Simulation summary

compound	space group	theory	remark	E_form [eV atom⁻¹]
Ga3AlNBi3	Pmm2	HSE06	-	0.1
GaAlBP3	Imm2	RPA@r2SCAN	-	-0.4
MoRh	Cmmm	SOGGA	-	-0.1
V4AuAlC2	P-6m2	OFR2	-	-0.5
Pb3Hg2SSe4	R3m	PET-OMat-S (machine-learned potential)	-	-0.3
WSnS3Se	Pm	r2SCAN	doubtful: it includes the strain energy of another functional's geometry	-0.4
Ag2HgSiSeTe3	Cm	r2SCAN	-	-0.2
ordered RbK0.5Na0.5CuSb	Pm	TPSS	doubtful: it includes the strain energy of another functional's geometry	-0.2
C4H4GaI3N2	P-1	r2SCAN+D3(BJ)	-	-0.3
YSc4Ru5	P4/mmm	MACE-MPA-0 (machine-learned potential)	-	-0.5
SrPtO3	P6_322	PBEsol	-	-1.6
In7PAs2Sb4	R3m	PET-OMAD-S (machine-learned potential)	-	-0.1